Simulation summary

Task: estimate the GGA-PBEsol result for a (100) slab of GdCuO3 [Pnma] (9.4 Å film).
Answer: highest spin magnetic moment among all atomic sites 6.868 μB

Task: estimate the PBEsol+SOC result for ZrVSi2O7 [C2].
Answer: highest spin magnetic moment among all atomic sites 2.547 μB and max. abs. orbital moment on a single atom 0.047 μB